crystal  symmetry  system  method  remark  equilibrium activation energy Q for diffusion via Nb vacancies in the Nb-rich limit, measured from its lowest-energy site [eV]  equilibrium activation energy for diffusion by the Nb vacancy mechanism, relative to its most stable site (N-rich limit) [eV]
Nb2N (diniobium nitride)  P-31m  Mn solute, element-rich limits at μ_i = μ_i(pure element) or where a vacancy formation energy reaches zero, other compounds neglected  optB86b-vdW on r2SCAN geometries  the same calculation in r2SCAN missed its lab check  5.43  3.85